{"compound": "Cl substituting for Ir at the metastable form of the coincidence interface of IrAl(110) with O-terminated α-quartz SiO2(0001)", "system": "solute on the most open Ir site, one per 1.27 nm², 10:6 cell match, 0° rotation, SiO₂ strain 1.4% and -0.6%", "method": "DFT (r2SCAN)", "remark": "not checked against measurements; an idealized interface, with no sites tried inside the SiO2; the partner has distorted; the clean interface may be only metastable; the host has moments that may be an artifact; the solute relaxes over 1 Å off that site", "impurity segregation energy with respect to a substitutional lattice site in bulk IrAl (negative if bound) [eV]": -5.96}
{"compound": "otherwise hydrogen-covered silicon (111) surface", "system": "reaction SiHCl3(g) → SiHCl2* + Cl* (dissociative adsorption) at two neighbouring top atoms (bare Si and bare Si), 1.15 nm² simulation cell", "method": "transition-state theory on rev-vdW-DF2//r2SCAN+rVV10", "remark": "r2SCAN+rVV10 missed its lab check on barriers", "lg(r/s⁻¹) per free surface site, gas → TS, 1 Torr, 400 °C": 2.8, "lg(r/s⁻¹) per free surface site, gas → TS, 1 Torr, 600 °C": 2.6, "lg(r/s⁻¹) per free surface site, gas → TS, 1 Torr, 800 °C": 2.5, "lg(r/s⁻¹) per free surface site, gas → TS, 1 Torr, 1000 °C": 2.4, "log₁₀ of the first-order rate constant for reaction from the adsorbed state, in s⁻¹, at 400 °C": 11.4, "log₁₀ of the first-order rate constant for reaction from the adsorbed state, in s⁻¹, at 600 °C": 11.5}
{"compound": "NH₂/NH-terminated amorphous Si₃N₄ (4.3 NH₂/nm², 4.3 NH/nm²)", "system": "inhibitor layer of benzaldehyde (bound by benzaldehyde + H* → C7H7O*), grafting density 0.9 molecules/nm², 1.16 nm² simulation cell", "method": "r2SCAN+rVV10", "remark": "one patch of a glass that a learned potential made; the slab has a lower form; this layer may not form", "average C-N bond length to the surface [Å]": 1.45, "mean fragment charge (Bader) for the largest adsorbed piece of a molecule [e]": 0.31, "change in the cell's dipole moment from the uninhibited surface (positive if its positive end points outward) [e Å]": -0.39}
{"compound": "Al(N(CH3)2)I2 adsorbed on Al-terminated θ-CuAl2(001)", "method": "optB88-vdW//rev-vdW-DF2", "remark": "the same calculation in rev-vdW-DF2 missed its lab check", "adsorption energy E_ads (negative = bound) [eV]": -2.51, "reaction energy of formation from solid aluminum and the gases CH₄, NH₃, HI and H₂ [eV]": -3.10}
{"compound": "dissociation of cyclic CH(SiCl₃)CHCHCHCH* into (Cp)* + SiCl₃* on Co/Si-terminated CoSi(100)", "method": "RPBE//rev-vdW-DF2", "remark": "not checked against measurements", "energy change of the surface reaction, each species adsorbed on its own [eV]": -0.80}
{"compound": "monoclinic ZrO₂", "space_group": "P2₁/c, No. 14", "system": "Fᵢ, total spin moment of 1 μB in the 0 charge state and 0 μB in the -1 charge state, with a metastable structure in the 0 charge state", "method": "DD-r2SCAN", "remark": "the host also self-traps holes; such values missed their lab check", "photon energy of vertical emission on hole capture at charge -1, if radiative [eV]": 0.20, "E_abs for hole photoemission to the valence band from q = 0 (vertical) [eV]": 3.32}
{"compound": "ordered Ga₀.₁₂₅Al₀.₈₇₅N", "space_group": "Cm, No. 8", "system": "Ruᵢ, ordered alloy", "method": "hybrid DFT (HSE06)", "remark": "a lower state may be missing; less sure for a partly filled d or f shell; a charge may not be stable; the host's gap may be too narrow; this method missed its lab check", "donor level (0/+) above Ev [eV]": 3.69, "donor ionization energy (0/+) [eV]": 1.54, "acceptor ionization energy (-/0) [eV]": 3.90, "acceptor level (-/0) below Ec [eV]": 1.33}
{"compound": "SF₆ adsorbed on H-terminated 4H-SiC(0001), with one H on each top Si atom", "system": "adsorbed as the whole molecule, 1.02 per square nanometre", "method": "r2SCAN+rVV10", "net charge of the adsorbed species by Bader partitioning [e]": -0.02, "vacuum energy level shift on adsorption [eV]": -0.03}
{"compound": "elementary step Ir(C₂H₅)F₅* + H* → IrF₅* + C₂H₆* on Al/Ir-terminated IrAl(110)", "method": "rev-vdW-DF2", "remark": "this method puts whole depositions too far uphill", "energy change of the surface reaction, each species adsorbed on its own [eV]": -1.08}
{"compound": "wurtzite-type AlN with gadolinium substituted on 4.17% of the cation sites", "system": "zero stress, one Al₄₆Gd₂N₄₈ special quasirandom structure (SQS)", "method": "DFT (LDA)", "basal-plane static dielectric constant at fixed strain": 8.49, "clamped static relative permittivity along the c axis": 10.07}
{"compound": "gas-phase release of a singly charged fluorine cation from SnF₂Cl₂⁺ to form SnFCl₂", "method": "ωB97M-V//ωB97X-D3(BJ)", "remark": "not checked against measurements", "dissociation energy at 0 K [eV]": 10.05}
{"compound": "gaseous ReO3(NH2)", "system": "name: amidotrioxorhenium", "method": "r2SCAN-D4//ωB97X-D3(BJ)", "remark": "not checked against measurements", "VIE [eV]": 10.87, "adiabatic ionization energy (AIE) [eV]": 10.71, "vertical first electron affinity [eV]": 0.68, "adiabatic electron affinity (AEA) [eV]": 1.26, "anion vertical detachment energy [eV]": 1.87}
{"compound": "wurtzite ZnO", "system": "Cᵢ, at the energy minimum of the migration path", "method": "hybrid DFT (HSE06)", "remark": "a rival form or path lies close; not checked against measurements", "lowest eigenvalue of the elastic dipole tensor in charge state +2, with the Fermi level at the VBM (positive for lattice expansion) [eV]": 14.9, "intermediate principal double-force moment of the defect (elastic dipole, positive = expansive), charge +2, Fermi level at the top of the valence band [eV]": 20.4, "maximum principal elastic dipole, charge +2, EF − E_VBM = 0 (positive for expansion) [eV]": 28.7}
{"compound": "gaseous RuBr2(CO)3", "system": "name: dibromotricarbonylruthenium", "method": "ωB97M-V//ωB97X-D3(BJ)", "change in cation energy upon geometry optimization from the neutral structure [eV]": -0.58, "ΔE for anion relaxation from the neutral equilibrium structure [eV]": -0.41}
{"compound": "CuAu-I Ga₀.₅Al₀.₅As", "system": "Zr(Al), ordered alloy", "method": "DFT (r2SCAN)", "zirconium Bader net charge at a total defect charge of +1 [e]": 1.79, "zirconium Bader net charge at a total defect charge of 0 [e]": 1.61}
{"compound": "amorphous In-Ga-Zn-O (In:Ga:Zn = 1:2:1)", "system": "O atom (bonded to 1 In, 2 Ga and 1 Zn; 2.41 Å from the defect) at interstitial H (charge -1; as H on metal; nearest metals Ga at 1.7 Å, In at 2.1 Å, In at 2.4 Å, Zn at 2.8 Å and In at 3.0 Å)", "method": "HSE06 on r2SCAN geometries", "remark": "such values missed their lab check; a learned potential made the glass; usually not the lowest form at this charge; includes a lasting rearrangement of the glass", "¹⁷O quadrupolar coupling constant C_Q [MHz]": -3.10}
{"compound": "gaseous ZnMePh⁻", "system": "doublet, anion of: methyl(phenyl)zinc", "method": "ωB97X-D3(BJ)", "remark": "the ion is at best metastable", "min. Zn-C distance (centre to ligand) [Å]": 2.029, "center-to-ligand d_max(Zn–C) [Å]": 2.038, "C–Zn–C interatomic angle [°]": 125}
{"compound": "hydroxylated α-Al2O3(0001), with 15.3 bridging OH per nm²", "system": "Hf atom (bonded to 4 Br, and to 3 O of the surface) of intact adsorbed HfBr4, coverage 0.73 per nm²", "method": "r2SCAN on r2SCAN+rVV10 geometries", "Bader atomic charge q(Hf) in the electronic ground state [e]": 2.43, "Bader charge of Hf with the core hole (hole charge included) [e]": 2.36, "Bader electrons gained by the adsorbate upon core-hole creation (overestimates the charge transfer)": 0.31}
{"compound": "amorphous SiO₂ with 4.1 OH per 100 Å² of surface", "system": "reaction O-H* + InMe3 → O-InMe2* + CH4 (InMe3 = trimethylindium) at a full inhibitor layer of (dimethylamino)trimethylsilane (bound by SiMe3(NMe2) + H* → SiC3H9* + C2H7N; 2.8 per nm²), less one molecule per cell,, supercell area 1.45 nm², p_gas = 10 Pa", "method": "transition-state theory on r2SCAN+rVV10", "remark": "not checked against measurements; one patch of a glass that a learned potential made; the slab has a lower form; with estimated vibrations", "activation energy for reaction out of the adsorbed state from the Arrhenius equation at 250 °C [eV]": 0.65, "lg(A/s⁻¹) for the forward reaction of the adsorbed reactant, T = 250 °C": 13.2, "log10(k/s⁻¹) from the adsorbed state at 250 °C": 6.9, "log kb (base 10, backward reaction, s⁻¹) at 250 °C": -5.8, "Arrhenius activation energy for desorption of the gaseous product at 250 °C [eV]": 0.11, "lg(A/s⁻¹), desorption of the gaseous product, T = 250 °C": 13.2}
{"compound": "O_i defect in amorphous In-Ga-Zn oxide, cation ratio In:Ga:Zn = 5:1:3", "system": "site forming a peroxide in charge state 0, one O bonded to Zn (1.97 Å) and In (2.35 Å), the other to two In (2.11 and 2.16 Å), Fermi level at the CBM, relative to ½O₂", "method": "HISS", "remark": "a learned potential made the glass; not checked against measurements, and a related check on crystals missed; a single hole may be bound too weakly; one site in one model", "defect formation energy E^f[X^q] for q = -1 [eV]": 0.42}
{"compound": "wurtzite CdSe", "space_group": "P63mc", "system": "interstitial O", "method": "r2SCAN+rVV10", "remark": "the spin is unsure; a lower state may be missing", "N_unpaired (q = +1)": 1, "N_unpaired (q = 0)": 0.0, "local magnetic moment on the O atom in charge state +1, within its PAW sphere [μ_B]": 0.19}
{"compound": "the reaction Ru(Me-amd)2(CO)2* → Ru(Me-amd)(CO)2* + Me-amd* on Ru(10-15)", "system": "Me-amd: N,N'-dimethylacetamidinate", "method": "r2SCAN+rVV10//rev-vdW-DF2", "remark": "this method puts whole depositions too far uphill", "energy change of the surface reaction, each species adsorbed on its own [eV]": -1.64}
{"compound": "adsorbed C₆H₆ on the (110) surface of molybdenum", "system": "periodic surface cell of 1.12 square nanometres", "method": "r2SCAN+rVV10//rev-vdW-DF2", "remark": "not checked against measurements", "average adsorption energy per adsorbate at a coverage of 0.9 nm⁻² (negative if bound) [eV]": -2.80, "average adsorption energy per adsorbate at a coverage of 1.8 nm⁻² (negative if bound) [eV]": -2.77, "average adsorption energy per adsorbate at a coverage of 2.7 nm⁻² (negative if bound) [eV]": -2.42}
{"compound": "clean CoSi₂(111) surface with Si–Co–Si trilayer termination", "system": "Si atom (in C4H12NSi; bonded to 2 H and N, and to Co of the surface) of reacted SiH3(NEt2) (split into C4H12NSi (on Co and Si) and H (on Co and Si)), at a coverage of 0.91/nm²", "method": "r2SCAN ΔSCF on r2SCAN+rVV10 geometries", "remark": "not checked against measurements; other products may be lower", "core-level Si 2p3/2 binding-energy shift (relative to Si bonded to 3 H and N in gaseous SiH3(NEt2), after adding the adsorbate-free surface's work function) [eV]": -1.12, "initial-state part of the Si 2p3/2 shift (relative to Si bonded to 3 H and N in gaseous SiH3(NEt2), after adding the adsorbate-free surface's work function) [eV]": 1.73, "final-state (screening) part of the Si 2p3/2 shift (relative to Si bonded to 3 H and N in gaseous SiH3(NEt2), after adding the adsorbate-free surface's work function) [eV]": -2.85}
{"compound": "stack of 3 WS₂ monolayers arranged AbA, BcB, CaC from bottom to top", "system": "sites labeled bottom to top, uppercase for anions, carriers induced equally by top and bottom gates, Fermi-Dirac occupations at 300 K, frozen geometry", "method": "DFT (LDA)", "remark": "not checked against measurements; rough if the carriers fill a light pocket", "Fermi energy minus valence-band-edge energy at a sheet hole density of 3×10¹³ cm⁻² [meV]": -99, "Fermi energy minus valence-band-edge energy at a sheet hole density of 1×10¹³ cm⁻² [meV]": -23, "Fermi energy minus valence-band-edge energy at a sheet hole density of 0.3×10¹³ cm⁻² [meV]": 20, "Fermi level relative to the conduction band minimum at an electron density of 0.3×10¹³ cm⁻² [meV]": -73, "Fermi level relative to the conduction band minimum at an electron density of 1×10¹³ cm⁻² [meV]": -39, "Fermi level relative to the conduction band minimum at an electron density of 3×10¹³ cm⁻² [meV]": -4}
{"compound": "CaNiGa2", "space_group": "Cmcm", "system": "r2SCAN structure, axes a < c < b", "method": "r2SCAN + SOC + Boltzmann transport with a constant mean free path", "remark": "the same calculation in r2SCAN missed its lab check", "apparent carrier conc. n_Hall at 295 K (from magnitude of avg. RH) [×10²² cm⁻³]": 13.7, "Hall mobility at 295 K divided by the mean free path in nm [cm2/V·s]": 0.357}
{"compound": "amorphous InGaZnO4 of low density (5.53 g/cm³)", "system": "O atom (bonded to 1 In, 1 Ga and 1 Zn; 3.09 Å from the defect) at an O vacancy (charge +2; the missing O was bonded to 1 In and 2 Ga; nearest metals In at 2.3 Å, Ga at 2.5 Å, Zn at 2.9 Å, Ga at 3.1 Å and Ga at 3.5 Å)", "method": "LAK on r2SCAN geometries", "remark": "such values missed their lab check; a learned potential made the glass; the sign means little, as η is near 1", "¹⁷O quadrupolar coupling constant C_Q [MHz]": 4.36}
{"compound": "O vacancy with added NH near the interface of amorphous HfO₂ on amorphous In₂O₃", "system": "1.3 Å into the a-In₂O₃ from interface 1", "method": "DFT (r2SCAN)", "remark": "one site in one model; one charge is only metastable; the glass itself may hold the carrier; the passivant doesn't stay bonded at the defect; a nearby site is lower; a lower state of another sort isn't counted; includes a wider rearrangement of the stack; its depth differs with its charge; the same calculation in HSE06 missed its lab check", "(+4/+3) charge transition level above the a-In₂O₃ VBM [eV]": 1.53}
{"compound": "gas-phase protolysis Ir(acac)(cod) + HI → Ir(cod)I + Hacac", "system": "Hacac: acetylacetone (enol), acac: acetylacetonate, cod: 1,5-cyclooctadiene", "method": "ωB97M-V//ωB97X-D3(BJ)", "remark": "this method missed its lab check on activation energies; the saddle lies below the separated products", "Δ‡H at 298 K (singlet PES, referenced to separated reactants) [kJ/mol]": 22.1}
{"compound": "amorphous In-Ga-Zn-O (In:Ga:Zn = 2:3:1)", "system": "O atom (bonded to 2 Ga and 1 Zn; 3.97 Å from the defect) at interstitial H (charge +1; as a hydroxyl; nearest metals Ga at 2.4 Å, Ga at 2.5 Å, Ga at 2.8 Å, Ga at 2.8 Å and In at 3.2 Å)", "method": "DFT (r2SCAN)", "remark": "not checked against measurements; a learned potential made the glass; without the cell's charged background, about 0.2 eV higher per unit of positive charge; with the core hole its sign may differ", "initial-state O 1s core-level binding energy shift relative to the O average in the defect-free film [eV]": 0.22, "change in the atom's initial-state O 1s binding energy on introducing the defect [eV]": 0.02}
{"compound": "fragmentation of gaseous NS⁺ to N⁺ and neutral S", "method": "ωB97M-V//ωB97X-D3(BJ)", "remark": "not checked against measurements", "dissociation energy at 0 K [eV]": 10.53}
{"compound": "clean Mo(110) vs. amorphous SiO₂ with 4.1 OH/nm²", "system": "initial uptake of tricarbonyl(trimethylenemethane)ruthenium after the inhibitor 3-hexyne (100 Pa; a full layer wherever it stays), at 10 Pa precursor", "method": "transition-state theory on optB88-vdW//r2SCAN+rVV10 (no better than guessing on published processes)", "remark": "r2SCAN+rVV10 missed its lab check on sticking probabilities; first steps on ideal surfaces, not a film's selectivity; one patch of a glass that a learned potential made; the reference surface relaxed to a lower form; the slab has a lower form; this approach missed its lab check on selectivity; uptake on Mo(110) is rough", "log10 of the uptake rate ratio of Mo(110) to SiO₂ at 150 °C": -16.5}